DFT results

the aqueous half-reaction [MoO2Cl(OH)(H2O)2] + H⁺ + e⁻ ⇌ [MoOCl(OH)2(H2O)2] by PBE0-D3(BJ)/SMD//B3LYP-D4 with 12 explicit outer waters (remark: the method's mean absolute error on like measurements is 0.19 V) -> standard reduction potential vs SHE 0.21 V
aqueous half-reaction [Ru(C6H5N3)(H2O)5]³⁺ + e⁻ ⇌ [Ru(C6H5N3)(H2O)5]²⁺, ligand, in any protonation state: benzotriazole by ωB97M-V/C-PCM//B3LYP-D4 with no outer waters and a literature proton hydration energy (remark: the same calculation in ωB97M-V/SMD missed its lab check) -> standard reduction potential vs SHE 1.65 V
aqueous half-reaction [SeO4]²⁻ + 2 H⁺ + 2 e⁻ ⇌ [SeO3]²⁻ + H2O by ωB97M-V/SMD//B3LYP-D4 with 12 explicit outer waters plus a DLPNO-CCSD(T) correction found without them (remark: the method's mean absolute error on like measurements is 0.09 V) -> standard reduction potential vs SHE 0.81 V
aqueous half-reaction [Te(OH)6] + 2 e⁻ ⇌ [TeO2(OH)2]²⁻ + 2 H2O by ωB97M-V/C-PCM//B3LYP-D4 with no outer waters and a literature proton hydration energy (remark: the same calculation in ωB97M-V/SMD missed its lab check) -> standard reduction potential vs SHE 0.00 V
aqueous half-reaction [MnCl4(H2O)2]⁻ + e⁻ ⇌ [MnCl4]²⁻ + 2 H2O by r2SCAN-D4/SMD//B3LYP-D4 with no outer waters and a literature proton hydration energy (remark: the same calculation in ωB97M-V/SMD missed its lab check; the method's mean absolute error on like measurements is 0.26 V) -> standard reduction potential vs SHE 0.80 V
aqueous [Ru(OH)2(H2O)4]⁺/[Ru(OH)2(H2O)4] redox couple by ωB97M-V/C-PCM//B3LYP-D4 with no outer waters and a literature proton hydration energy (remark: the same calculation in ωB97M-V/SMD missed its lab check) -> standard reduction potential vs SHE -0.51 V
aqueous half-reaction [Ce(OH)3(H2O)4]⁺ + e⁻ ⇌ [Ce(OH)3(H2O)3] + H2O by r2SCAN-D4/SMD//B3LYP-D4 with no outer waters and a literature proton hydration energy (remark: the same calculation in ωB97M-V/SMD missed its lab check; the method's mean absolute error on like measurements is 0.26 V; Ce's f orbital was held fixed, which can move it by several kJ/mol) -> standard reduction potential vs SHE -0.43 V
aqueous half-reaction [MnCl(H2O)5]²⁺ + e⁻ ⇌ [MnCl(H2O)5]⁺ by LC-ωPBE-D3(BJ)/SMD//B3LYP-D4 with no outer waters and a literature proton hydration energy (remark: the same calculation in ωB97M-V/SMD missed its lab check; the method's mean absolute error on like measurements is 0.44 V) -> standard reduction potential vs SHE 1.97 V